Computed values

triclinic SnGe7Si4 (P1, No. 1), (001) in-plane biaxial strain of +1.6%, no out-of-plane cell relaxation | MACE-MPA-0 (machine-learned potential) | lowest q = 0 optical phonon frequency ν_opt (minus sign if imaginary): 72.11 cm^-1
orthorhombic gallium mononitride (GaN) (Cmc2_1, No. 36) | DFT (r2SCAN) | Debye characteristic temperature from elastic data: 632.8 K [measured: GaN (wurtzite, P63mc): Debye temperature = 600 K]
tetragonal CaRhZn5 (P4/mmm, No. 123) | DFT (PBEsol) | formation energy from the elements: -0.1 eV/atom
KRhS2 (R-3m) | AM05 | V/N: 20 Å3/atom
hexagonal HfAu2Al (P6_3/mmc, No. 194) | PET-OMat-S (machine-learned potential) | bulk modulus: 138 GPa
BaPtIn3 (I4mm) | hybrid DFT (HSE06) | formation energy from the elements: -0.7 eV/atom
rhombohedral Y3S2 (R-3m, No. 166) | r2SCAN+SOC | formation energy from the elements: -1.8 eV/atom
tetragonal NbPt2 (I4/mmm, No. 139) | DFT (PBEsol) (remark: without LO-TO splitting) | maximum zone-center phonon frequency (no LO-TO splitting): 177 cm^-1